Compound & Symmetry & Case & Theory & Remark & Result \\
\hline
HfZrO₄ (hafnium zirconate) & #7 & Zr-site Y complexed with O-site C, polar orthorhombic phase, Hf and Zr in alternate (001) planes, charge -1, on the O site with 2 Hf at 2.13 to 2.25 Å and 2 Zr at 2.13 to 2.26 Å, atom: Y with 7 O at 2.21 to 2.92 Å and 1 C at 2.45 Å, part of the defect & PBEsol ΔSCF on r2SCAN geometries & such values missed their lab check, which had only other elements & core-level Y 3d binding-energy shift (relative to Y on Hf's site at charge -1) 0.10 eV \\
HfSiO₄ (hafnium(IV) silicate) & #141 & H interstitial complexed with Hf-site Y, charge 0, atom: Y with 8 O at 2.15 to 2.40 Å and 1 H at 2.53 Å, part of the defect & HSE06 ΔSCF on r2SCAN geometries & such values missed their lab check, which had only other elements & core-level Y 3d binding-energy shift (relative to Y on Hf's site at charge -1) 0.53 eV \\
wurtzite aluminium nitride & - & Al-site Y complexed with N-site C, charge +3, atom: Y with 4 N at 2.15 to 2.95 Å and 1 C at 2.42 Å, part of the defect & r2SCAN ΔSCF & such values missed their lab check, which had only other elements; an unsure alignment & core-level Y 3d binding-energy shift (relative to Y on Al's site at charge 0) 1.99 eV; initial-state part of the Y 3d shift (relative to Y on Al's site at charge 0) 2.15 eV \\
cubic Y2O3 & Ia-3 & Zr on Y's site next to a vacancy of O, charge +1, on the Y site with 6 O at 2.25 to 2.33 Å, atom: Y with 5 O at 2.23 to 2.29 Å, 2.3 Å from the defect & HSE06 ΔSCF on r2SCAN geometries & such values missed their lab check, which had only other elements & core-level Y 3d binding-energy shift (relative to the same site in the perfect crystal) 0.02 eV; core-level Y 3d binding-energy shift (relative to the mean over Y's sites in the perfect crystal) 0.10 eV \\
corundum (aluminum(III) oxide) & - & O-site vacancy complexed with Al-site Y, charge +2, atom: Y with 8 O at 2.08 to 3.03 Å, part of the defect & PBEsol ΔSCF on r2SCAN geometries & such values missed their lab check, which had only other elements & core-level Y 3d binding-energy shift (relative to Y on Al's site at charge 0) 2.02 eV \\
A-lanthanum sesquioxide & - & O-site vacancy complexed with La-site Y, charge +2, on the O site with 4 La at 2.37 to 2.45 Å, atom: Y with 6 O at 2.26 to 2.39 Å, part of the defect & r2SCAN ΔSCF & such values missed their lab check, which had only other elements & core-level Y 3d binding-energy shift (relative to Y on La's site at charge 0) -0.11 eV; initial-state part of the Y 3d shift (relative to Y on La's site at charge 0) -0.18 eV; final-state (screening) part of the Y 3d shift (relative to Y on La's site at charge 0) 0.07 eV \\
quartz-type germanium(IV) oxide & - & Ge-site Y complexed with O-site F, charge 0, atom: Y with 3 O at 2.07 to 2.08 Å and 1 F at 2.21 Å, part of the defect & r2SCAN ΔSCF & such values missed their lab check, which had only other elements & core-level Y 3d binding-energy shift (relative to Y on Ge's site at charge -1) 1.32 eV; initial-state part of the Y 3d shift (relative to Y on Ge's site at charge -1) 1.27 eV; final-state (screening) part of the Y 3d shift (relative to Y on Ge's site at charge -1) 0.05 eV \\